Computed values

bare Cu(111), Cl atom (in ClZn; bonded to Zn) of reacted ZnCl2 (split into ClZn (on Cu) and Cl (on Cu)), coverage 1.14 per nm² by r2SCAN on r2SCAN+rVV10 geometries (remark: other products may be lower; a charge-transfer final state, so the main line may lie higher) => Bader charge on Cl in the core-hole state, including the charge of the hole 0.05 e, Bader electrons gained by the adsorbate upon core-hole creation (overestimates the charge transfer) 0.66
a free-standing (011) film of 3 cation layers cut from monoclinic (P21/c) Hf0.5Zr0.5O2, Hf and Zr in alternate planes, bare by r2SCAN+rVV10 (remark: not checked against measurements; the k-mesh can miss a band edge) => EA (bulk band edge, higher-vacuum-level surface) 2.92 eV, bulk-based EA of the surface with the lower E_vac 2.17 eV
InF₃(011̄2) slab, ligand transfer F* + Sn(acac)2 → acac* + SnF(acac), which hands acac to a top In atom (originally bonded to 6 F), surface area of 1.17 nm² per cell by RPBE//r2SCAN+rVV10 (remark: not checked against measurements) => reaction energy at infinite separation of both reactants and products -0.20 eV
subsurface interstitial O under the Al-terminated θ-CuAl2(001) surface, 1.4 O atoms/nm², most stable site up to 2.15 Å deep by r2SCAN+rVV10 on rescaled rev-vdW-DF2 geometries (remark: the same calculation in rev-vdW-DF2 missed its lab check on pure metals) => absorption energy E_abs (O from gaseous H₂O minus H₂, negative values exothermic) -1.35 eV, ΔE relative to on-surface O 0.91 eV
vanadium on Hf's site beside a vacancy of S in free-standing monolayer 1T-HfS2 by r2SCAN+rVV10 => stable charge state at midgap Fermi level 1 e
reaction 3 IrCp(CO)2(g) + 5 SiH4(g) → Ir3Si5(s) + 3 CpH(g) + 6 CO(g) + 17/2 H2(g) by rev-vdW-DF2 (remark: this method missed its lab check, putting depositions too far uphill) => reaction energy from total electronic energies -2.30 eV, reaction Gibbs energy at 200 °C with all gaseous species at partial pressures of 1 bar -8.17 eV, reaction Gibbs energy at 300 °C with all gaseous species at partial pressures of 1 bar -9.30 eV, reaction Gibbs energy at 400 °C with all gaseous species at partial pressures of 1 bar -10.44 eV
TiN(001)/a-HfO₂/TiN(001) MIM structure with 5.2 added oxygen atoms per nm², Ti atom (bonded to 1 C at 1.99 Å and 5 N at 2.09 to 2.32 Å; bonded to the added C; 2.0 Å into the electrode from the electrode's outer plane) at interstitial C (in the electrode's outer plane) in a stack by PBEsol ΔSCF on r2SCAN geometries (remark: atoms' shifts narrowly missed their lab check; one small model of the interface; the stack has a lower, rebuilt form; includes a wider rearrangement of the stack; atoms move off their sites) => Ti 2p3/2 BE (vs. EF, calibrated to one measured line) 455.43 eV, Ti 2p core-level shift relative to the mean binding energy inside the defect-free electrode -0.08 eV, initial-state component of the Ti 2p binding-energy shift, referenced to the average peak position inside the electrode in the defect-free structure -0.27 eV, total minus initial-state Ti 2p core-level shift, both measured from the mean line inside the electrode in the defect-free model 0.19 eV
polar orthorhombic (Pca21) Hf₀.₅Zr₀.₅O₂ with Sm on 12.5% of the cation sites and compensating vacancies on 3.12% of the O sites, fully relaxed, one Hf₁₄Zr₁₄Sm₄O₆₂ special quasirandom structure (SQS), single-domain, x_1 along the long axis and x_3 along P, with P referenced to fluorite by DFT (r2SCAN) (remark: not checked against measurements; the polar phase is strongly distorted) => elastic stiffness constant C44 68 GPa, elastic stiffness constant C55 61 GPa, elastic stiffness constant C66 78 GPa
gaseous SnF(OH)2⁺, singlet, cation of: fluorodihydroxotin by ωB97X-D3(BJ) => Hirshfeld charge on Sn 1.22 e, Hirshfeld charge on F -0.19 e, Hirshfeld (stockholder) charge on each hydroxo group -0.02 e
antimony atom replacing tungsten in a free-standing 2H-WSe₂ monolayer by rev-vdW-DF2 (remark: such values missed their lab check) => (-/2-) defect level above the top of the valence band 1.97 eV, (-/2-) defect level below the bottom of the conduction band -0.37 eV, absolute (-1/-2) transition level (vacuum level = 0) -3.34 eV
In-Ga-O in the amorphous phase (In:Ga at. ratio 3:1), In atom (bonded to 5 O and 1 H; to 6 O without the defect; 2.02 Å from the defect) at an O vacancy holding one H (charge +1; as H on metal; the missing O was bonded to 3 In and 1 Ga; nearest metals In at 2.1 Å, In at 2.4 Å, In at 2.5 Å, Ga at 3.2 Å and Ga at 3.4 Å) by HSE06 on r2SCAN geometries (remark: such values missed their lab check, which had only other elements; a learned potential made the glass; includes a lasting rearrangement of the glass; the sign means little, as η is near 1) => quadrupole coupling constant C_Q of ¹¹⁵In -131 MHz
gaseous PdH2, name: palladium dihydride by ωB97M-V//ωB97X-D3(BJ) (remark: a species has a lower, rearranged form) => energy change of the cation on relaxation from the neutral geometry (with rearrangement) -2.83 eV, change in anion energy upon geometry optimization from the neutral structure -0.19 eV